Computed values

When antipolar Pbca-ZrO<sub>2</sub> with 3.12% of the host cations replaced by silicon and 3.12% by titanium (no applied stress, one SQS realization with cell contents Zr<sub>30</sub>SiTiO<sub>64</sub>) is calculated with PBEsol (remark: not checked against measurements), the shortest edge of the pseudocubic cell is 5.002 Å, the middle edge of the pseudocubic cell is 5.062 Å and the longest edge of the pseudocubic cell is 5.221 Å.

We ran LDA on t-ZrO<sub>2</sub> (space group P42/nmc) with 3.12% Sr on cation sites, 1.56% compensating V_O and 1.56% uncompensated V_O, each per O site (no applied stress, one SQS realization with cell contents Zr<sub>31</sub>SrO<sub>62</sub>) (remark: not checked against measurements) and found that its shortest edge of the pseudocubic cell is 5.049 Å, its middle edge of the pseudocubic cell is 5.049 Å and its longest edge of the pseudocubic cell is 5.107 Å.

When antipolar orthorhombic (Pbca) HfO2 with Mg on 6.25% of the cation sites and W on 6.25% of the cation sites (stress-free, one quasi-random Hf28Mg2W2O64 cell) is calculated with r²SCAN (remark: not checked against measurements), the shortest edge of the pseudocubic cell is 4.987 Å, the middle edge of the pseudocubic cell is 5.051 Å and the longest edge of the pseudocubic cell is 5.210 Å.

When antipolar orthorhombic (Pbca) Hf0.5Zr0.5O2 with Se on 3.12% of the anion sites (no applied stress, one SQS realization with cell contents Hf<sub>16</sub>Zr<sub>16</sub>O<sub>62</sub>Se<sub>2</sub>) is calculated with LDA (remark: not checked against measurements), the shortest edge of the pseudocubic cell is 5.017 Å, the middle edge of the pseudocubic cell is 5.041 Å and the longest edge of the pseudocubic cell is 5.234 Å.

We ran PBEsol on antipolar Pbca-Hf<sub>0.5</sub>Zr<sub>0.5</sub>O<sub>2</sub> with 6.25% of the host cations replaced by gallium and 6.25% by phosphorus (no applied stress, one SQS realization with cell contents Hf<sub>14</sub>Zr<sub>14</sub>Ga<sub>2</sub>P<sub>2</sub>O<sub>64</sub>) (remark: not checked against measurements) and found that its shortest edge of the pseudocubic cell is 5.022 Å, its middle edge of the pseudocubic cell is 5.075 Å and its longest edge of the pseudocubic cell is 5.174 Å.

When Hf<sub>0.5</sub>Zr<sub>0.5</sub>O<sub>2</sub>:Gd (Pca2₁, 12.5% cation-site substitution, 3.12% of O sites vacant for charge balance) (in-plane cell vectors of the polar phase's (001) plane scaled by +2% biaxial strain, own orientation of lowest energy, one special quasi-random Hf<sub>14</sub>Zr<sub>14</sub>Gd<sub>4</sub>O<sub>62</sub> cell) is calculated with PBEsol (remark: not checked against measurements), the shortest edge of the pseudocubic cell is 5.023 Å, the middle edge of the pseudocubic cell is 5.182 Å and the longest edge of the pseudocubic cell is 5.362 Å.

When monoclinic (P21/c) ZrO2 with Ho on 12.5% of the cation sites and compensating vacancies on 3.12% of the O sites (stress-free, one quasi-random Zr28Ho4O62 cell) is calculated with PBEsol (remark: not checked against measurements), the shortest edge of the pseudocubic cell is 5.174 Å, the middle edge of the pseudocubic cell is 5.224 Å and the longest edge of the pseudocubic cell is 5.324 Å.

We ran LDA on Ho-doped tetragonal (P42/nmc) HfO<sub>2</sub> with Ho on 18.8% of cation sites and compensating vacancies on 4.69% of O sites (no applied stress, one SQS realization with cell contents Hf<sub>26</sub>Ho<sub>6</sub>O<sub>61</sub>) (remark: not checked against measurements; the tetragonal cell is distorted, and is tetragonal only on average; nearer to cubic than to tetragonal) and found that its shortest edge of the pseudocubic cell is 5.056 Å, its middle edge of the pseudocubic cell is 5.069 Å and its longest edge of the pseudocubic cell is 5.082 Å.

We ran r²SCAN+rVV10 on tetragonal P42/nmc ZrO<sub>2</sub> co-doped with Sc on 6.25% of cation sites and H on 3.12% of anion sites (no applied stress, one SQS realization with cell contents Zr<sub>30</sub>Sc<sub>2</sub>O<sub>62</sub>H<sub>2</sub>) (remark: not checked against measurements) and found that its shortest edge of the pseudocubic cell is 5.076 Å, its middle edge of the pseudocubic cell is 5.076 Å and its longest edge of the pseudocubic cell is 5.187 Å.

We ran r²SCAN on antipolar HfO<sub>2</sub> (orthorhombic, Pbca, No. 61) with site occupancies of 3.12% La (cation) and 1.56% H (anion) (no applied stress, one SQS realization with cell contents Hf<sub>31</sub>LaO<sub>63</sub>H) (remark: not checked against measurements) and found that its shortest edge of the pseudocubic cell is 5.025 Å, its middle edge of the pseudocubic cell is 5.081 Å and its longest edge of the pseudocubic cell is 5.240 Å.

We ran r²SCAN+rVV10 on Hf<sub>0.5</sub>Zr<sub>0.5</sub>O<sub>2</sub>:Ca (Pca2₁, 6.25% cation-site substitution, 3.12% of O sites vacant for charge balance) (in-plane cell vectors of the polar phase's (111) plane scaled by +2% biaxial strain, own orientation of lowest energy, one special quasi-random Hf<sub>15</sub>Zr<sub>15</sub>Ca<sub>2</sub>O<sub>62</sub> cell) (remark: not checked against measurements) and found that its shortest edge of the pseudocubic cell is 5.089 Å, its middle edge of the pseudocubic cell is 5.134 Å and its longest edge of the pseudocubic cell is 5.288 Å.

We ran LDA on tetragonal P42/nmc Hf<sub>0.5</sub>Zr<sub>0.5</sub>O<sub>2</sub> with Sn substituting 6.25% of the cations (in-plane cell vectors of the polar phase's (111) plane scaled by -2% biaxial strain, own orientation of lowest energy, one special quasi-random Hf<sub>15</sub>Zr<sub>15</sub>Sn<sub>2</sub>O<sub>64</sub> cell) (remark: not checked against measurements; the tetragonal cell is distorted, and is tetragonal only on average) and found that its shortest edge of the pseudocubic cell is 5.060 Å, its middle edge of the pseudocubic cell is 5.063 Å and its longest edge of the pseudocubic cell is 5.197 Å.

When antipolar orthorhombic (Pbca) Hf0.75Zr0.25O2 with Ti on 3.12% of the cation sites (stress-free, one quasi-random Hf23Zr8TiO64 cell) is calculated with PBEsol (remark: not checked against measurements), the shortest edge of the pseudocubic cell is 4.989 Å, the middle edge of the pseudocubic cell is 5.045 Å and the longest edge of the pseudocubic cell is 5.218 Å.

When monoclinic (P21/c) HfO2 with Ba on 6.25% of the cation sites and Nb on 12.5% of the cation sites (stress-free, one quasi-random Hf26Nb4Ba2O64 cell) is calculated with PBEsol (remark: not checked against measurements), the shortest edge of the pseudocubic cell is 5.152 Å, the middle edge of the pseudocubic cell is 5.195 Å and the longest edge of the pseudocubic cell is 5.297 Å.

We ran PBEsol on polar orthorhombic (Pca21) ZrO2 with In on 6.25% of the cation sites and compensating vacancies on 1.56% of the O sites (clamped to the polar phase's (001) plane at 0% biaxial strain, in its own lowest orientation, one quasi-random Zr30In2O63 cell) (remark: not checked against measurements) and found that its shortest edge of the pseudocubic cell is 5.060 Å, its middle edge of the pseudocubic cell is 5.089 Å and its longest edge of the pseudocubic cell is 5.257 Å.

We ran r²SCAN on monoclinic ZrO<sub>2</sub>, space group P21/c, with Si on 3.12% and Ce on 3.12% of cation sites (no applied stress, one SQS realization with cell contents Zr<sub>30</sub>SiCeO<sub>64</sub>) (remark: not checked against measurements) and found that its shortest edge of the pseudocubic cell is 5.185 Å, its middle edge of the pseudocubic cell is 5.192 Å and its longest edge of the pseudocubic cell is 5.377 Å.

We ran PBEsol on vacancy-compensated antipolar Pbca-Hf<sub>0.5</sub>Zr<sub>0.5</sub>O<sub>2</sub> (6.25 cation% Al, 6.25 cation% Gd, 3.12% of O sites vacant) (no applied stress, one SQS realization with cell contents Hf<sub>14</sub>Zr<sub>14</sub>Al<sub>2</sub>Gd<sub>2</sub>O<sub>62</sub>) (remark: not checked against measurements) and found that its shortest edge of the pseudocubic cell is 5.039 Å, its middle edge of the pseudocubic cell is 5.065 Å and its longest edge of the pseudocubic cell is 5.197 Å.

When ZrO<sub>2</sub>:Sc (Pca2₁, 12.5% cation-site substitution, 3.12% of O sites vacant for charge balance) (in-plane cell vectors of the polar phase's (001) plane scaled by -2% biaxial strain, own orientation of lowest energy, one special quasi-random Zr<sub>28</sub>Sc<sub>4</sub>O<sub>62</sub> cell) is calculated with r²SCAN+rVV10 (remark: not checked against measurements), the shortest edge of the pseudocubic cell is 4.963 Å, the middle edge of the pseudocubic cell is 5.127 Å and the longest edge of the pseudocubic cell is 5.271 Å.

When monoclinic HfO<sub>2</sub>, space group P21/c, with Sr on 3.12% and Ta on 6.25% of cation sites (no applied stress, one SQS realization with cell contents Hf<sub>29</sub>Ta<sub>2</sub>SrO<sub>64</sub>) is calculated with r²SCAN+rVV10 (remark: not checked against measurements), the shortest edge of the pseudocubic cell is 5.097 Å, the middle edge of the pseudocubic cell is 5.194 Å and the longest edge of the pseudocubic cell is 5.259 Å.

We ran r²SCAN+rVV10 on vacancy-compensated antipolar Pbca-HfO<sub>2</sub> (12.5 cation% La, 6.25 cation% Si, 3.12% of O sites vacant) (no applied stress, one SQS realization with cell contents Hf<sub>26</sub>La<sub>4</sub>Si<sub>2</sub>O<sub>62</sub>) (remark: not checked against measurements) and found that its shortest edge of the pseudocubic cell is 5.054 Å, its middle edge of the pseudocubic cell is 5.127 Å and its longest edge of the pseudocubic cell is 5.281 Å.

When tetragonal (P42/nmc) Hf0.5Zr0.5O2 with Mg on 3.12% of the cation sites and Ta on 6.25% of the cation sites (stress-free, one quasi-random Zr15Hf14Ta2MgO64 cell) is calculated with r²SCAN (remark: not checked against measurements; the tetragonal cell is distorted, and is tetragonal only on average), the shortest edge of the pseudocubic cell is 5.076 Å, the middle edge of the pseudocubic cell is 5.077 Å and the longest edge of the pseudocubic cell is 5.216 Å.

We ran r²SCAN on Hf<sub>0.5</sub>Zr<sub>0.5</sub>O<sub>2</sub>:Sr (Pca2₁, 3.12% cation-site substitution, 1.56% of O sites vacant for charge balance) (in-plane cell vectors of the polar phase's (111) plane scaled by +3% biaxial strain, own orientation of lowest energy, one special quasi-random Zr<sub>16</sub>Hf<sub>15</sub>SrO<sub>63</sub> cell) (remark: not checked against measurements) and found that its shortest edge of the pseudocubic cell is 5.125 Å, its middle edge of the pseudocubic cell is 5.148 Å and its longest edge of the pseudocubic cell is 5.346 Å.

When ZrO<sub>2</sub> (Pca2₁) (+3% biaxial strain relative to the polar phase's (011) plane, lowest-energy orientation for this phase) is calculated with r²SCAN (remark: not checked against measurements), the shortest edge of the pseudocubic cell is 5.088 Å, the middle edge of the pseudocubic cell is 5.131 Å and the longest edge of the pseudocubic cell is 5.445 Å.

We ran PBEsol on non-polar orthorhombic (Pbcn) HfO2 with Ba on 6.25% of the cation sites and Mo on 6.25% of the cation sites (stress-free, one quasi-random Hf28Ba2Mo2O64 cell) (remark: not checked against measurements) and found that its shortest edge of the pseudocubic cell is 4.984 Å, its middle edge of the pseudocubic cell is 5.168 Å and its longest edge of the pseudocubic cell is 5.668 Å.

When tetragonal (P42/nmc) Hf0.5Zr0.5O2 with Ga on 3.12% of the cation sites and P on 3.12% of the cation sites (stress-free, one quasi-random Hf15Zr15GaPO64 cell) is calculated with HSE06 (remark: not checked against measurements; the tetragonal cell is distorted, and is tetragonal only on average), the shortest edge of the pseudocubic cell is 5.062 Å, the middle edge of the pseudocubic cell is 5.074 Å and the longest edge of the pseudocubic cell is 5.197 Å.

When monoclinic (P21/c) ZrO2 with La on 6.25% of the cation sites, Sc on 6.25% of the cation sites and compensating vacancies on 3.12% of the O sites (stress-free, one quasi-random Zr28La2Sc2O62 cell) is calculated with PBEsol (remark: not checked against measurements), the shortest edge of the pseudocubic cell is 5.168 Å, the middle edge of the pseudocubic cell is 5.218 Å and the longest edge of the pseudocubic cell is 5.303 Å.

When tetragonal (P42/nmc) HfO2 with Sr on 3.12% of the cation sites and Mo on 3.12% of the cation sites (stress-free, one quasi-random Hf30SrMoO64 cell) is calculated with LDA (remark: not checked against measurements; the tetragonal cell is distorted, and is tetragonal only on average), the shortest edge of the pseudocubic cell is 5.018 Å, the middle edge of the pseudocubic cell is 5.035 Å and the longest edge of the pseudocubic cell is 5.116 Å.

When antipolar Pbca-HfO<sub>2</sub> with 6.25% of the host cations replaced by yttrium and 6.25% by vanadium (no applied stress, one SQS realization with cell contents Hf<sub>28</sub>Y<sub>2</sub>V<sub>2</sub>O<sub>64</sub>) is calculated with r²SCAN (remark: not checked against measurements), the shortest edge of the pseudocubic cell is 5.003 Å, the middle edge of the pseudocubic cell is 5.066 Å and the longest edge of the pseudocubic cell is 5.222 Å.

When La+P co-substituted Hf<sub>0.5</sub>Zr<sub>0.5</sub>O<sub>2</sub> with the tetragonal P42/nmc structure (cation-site fractions: 3.12% La, 3.12% P) (no applied stress, one SQS realization with cell contents Hf<sub>15</sub>Zr<sub>15</sub>LaPO<sub>64</sub>) is calculated with PBEsol (remark: not checked against measurements), the shortest edge of the pseudocubic cell is 5.076 Å, the middle edge of the pseudocubic cell is 5.082 Å and the longest edge of the pseudocubic cell is 5.191 Å.

When orthorhombic antipolar HfO<sub>2</sub> (space group No. 61, Pbca) containing calcium on 6.25% of its cation sites and charge-balancing oxygen vacancies on 3.12% of its O sites (in-plane cell vectors of the polar phase's (111) plane scaled by +2% biaxial strain, own orientation of lowest energy, one special quasi-random Hf<sub>30</sub>Ca<sub>2</sub>O<sub>62</sub> cell) is calculated with PBEsol (remark: not checked against measurements), the shortest edge of the pseudocubic cell is 5.045 Å, the middle edge of the pseudocubic cell is 5.121 Å and the longest edge of the pseudocubic cell is 5.276 Å.

When non-polar orthorhombic HfO<sub>2</sub> (space group Pbcn) co-doped with 6.25 cat.% Al and 6.25 cat.% Nb (in-plane cell vectors of the polar phase's (001) plane scaled by 0% biaxial strain, own orientation of lowest energy, one special quasi-random Hf<sub>28</sub>Al<sub>2</sub>Nb<sub>2</sub>O<sub>64</sub> cell) is calculated with PBEsol (remark: not checked against measurements), the shortest edge of the pseudocubic cell is 4.980 Å, the middle edge of the pseudocubic cell is 5.230 Å and the longest edge of the pseudocubic cell is 5.573 Å.

When non-polar orthorhombic HfO<sub>2</sub> (space group Pbcn) co-doped with 6.25 cat.% Sr and 12.5 cat.% Nb (no applied stress, one SQS realization with cell contents Hf<sub>26</sub>Nb<sub>4</sub>Sr<sub>2</sub>O<sub>64</sub>) is calculated with r²SCAN (remark: not checked against measurements), the shortest edge of the pseudocubic cell is 4.937 Å, the middle edge of the pseudocubic cell is 5.221 Å and the longest edge of the pseudocubic cell is 5.702 Å.